Simulation summary

At the r²SCAN+rVV10 level, a-Al0.82Zr0.18O1.59 (remark: a learned potential made the glass; this method failed its lab check; its conductivities tend to be low) shows a Allen-Feldman thermal conductivity at 300 K of 1.35 W/(m K) and a thermal diffusivity at 300 K of 0.533 mm²/s.
At the r²SCAN+rVV10 level, melt-quenched amorphous Ta₁₆.₉Ti₁₀.₈Nb₂.₄O₆₉.₉ (remark: a learned potential made the glass) shows a density of 6.203 g/cm³, a Young's modulus of 89.148 GPa, a mean coordination of the cations of 5.565, a mean bond length of 1.943 Å and a formation energy of -3.082 eV/atom.